First-principles data

When a CdHf(001) slab (P4/nmm, #129) is calculated with r²SCAN, the surface energy is 0.85 J/m².
When Ti8TaSi15O47N (P1) is calculated with r2SCANh, the computed band gap is 4.21 eV.